| Compound | Symmetry | System | Method | Remark | Vacuum work function [eV] |
|---|---|---|---|---|---|
| Ir2 Si2 Ta1 Zr1 | Pmn21 | (100) surface plane, thickness t = 7.7 Å | PBEsol | - | 4.6 |
| MgTiO3 | - | neutral Ti-on-Mg antisite in a sheet, 30-atom cell | LDA | doubtful | 2.8 |